Computed values

With r2SCAN+SOC, we obtain for beryllium incorporated on the sulfur sublattice (BeS) (site 1 of 3) in Cu2C3S3 in #2 (1-in-12 replacement) (remark: doubtful: it includes the strain energy of another functional's geometry) an energy of substitution of 2.0 eV.
Calculations on iron incorporated on the rhodium sublattice (FeRh) in NbRhPtCu in #119 (1-in-8 replacement) with MACE-MPA-0 (machine-learned potential) yield an energy of substitution of 1.1 eV.
With mTASK, we obtain for Al3GaPAs2Sb in #1 a CBM effective mass of 0.31 m0.
With r2SCAN+D3(BJ), we obtain for a neutral titanium monovacancy (VTi) (site 2 of 2) in Ti3Nb3Ir2 in #25 (32-atom cell, chemical potentials of the pure elements) an E_f of 3.3 eV.
With HISS+SOC, we obtain for a (001) film of BiAlO3 (about 10 Å thick (on the ordered crystal's own axes), with Ga for the outermost Bi) a calculated lowest direct band-gap energy E_dir of 4.114 eV.
Calculations on V3Cu2 in #139 with DFT-r2SCAN yield an a of 3.013 Å, a lattice parameter c of 13.82 Å, a calculated density of 7.411 g/cm³, a ⟨dNN⟩ of 2.516 Å and a shortest interatomic distance d_min of 2.481 Å.
Calculations on LaAuO in #166 with r2SCAN+D3(BJ)-ATM yield a CBM effective mass of 0.68 m0.
With DFT-PBEsol, we obtain for a Rh2PtIn(100) slab in #139 (d_slab = 8.0 Å) a surface energy per unit area of 1.9 J m⁻².
Calculations on a Hf2NiCu3Ga2(11-20) slab in #156 (d_slab = 8.2 Å) with HSEsol yield an electronic DOS in a window of about ±0.2 eV centered on the Fermi energy of 0.537 states/eV per atom.
Calculations on Fe6ZrGe4 in #166 with SOGGA (remark: not the ground state; doubtful: it includes the strain energy of another functional's geometry) yield an enthalpy of formation of -0.3 eV atom⁻¹.
Calculations on a neutral Ga interstitial in Pd6Ga8Al in R-3 (30-atom cell) with DFT (LDA) yield an electronic DOS in a window of about ±0.4 eV centered on the Fermi energy of 0.259 states/eV per atom.
With PET-MAD-S 1.6 (machine-learned potential), we obtain for ZrRhCuSi2 in #119 a bulk elastic modulus of 172 GPa.
Calculations on Ga4N3P in Pm with DFT-r2SCAN yield a V/N of 13 Å³ per atom.
With HSE06+D3(BJ), we obtain for a sheet of Cu2TiTe3 in P21/m (1 layer) (remark: doubtful: it includes the strain energy of another functional's geometry) an enthalpy of formation of -0.3 eV atom⁻¹.
Calculations on a neutral tellurium self-interstitial (Te_i) in Mo3S3Se2Te in #156 (36 atoms/cell) with BEEF-vdW (remark: doubtful) yield a net spin magnetic moment per cell of 0.124 μ_B and a maximum site-projected spin moment of 0.038 μ_B.
Calculations on selenium incorporated on the copper sublattice (SeCu) in T′-phase lanthanum cuprate (1-in-5 replacement) with DFT-r2SCAN yield an energy of substitution of 0.7 eV.